{"formula": "MgPd2Cu", "case": "(110) film, about 11 Å thick, with Al for the outermost Cu", "xc": "GGA-PBEsol", "electronic density of states near the Fermi level (within about 0.2 eV) [states/eV per atom]": 0.370}
{"formula": "tetragonal HoRu2Si2 (100)", "sg": "#139", "case": "4.1 Å film", "xc": "HSE", "electronic density of states near the Fermi level (within about 0.2 eV) [states/eV per atom]": 0.658, "spin polarisation of the electronic states near the Fermi level [%]": -0.53, "largest atomic spin magnetic moment [μB]": 4.043}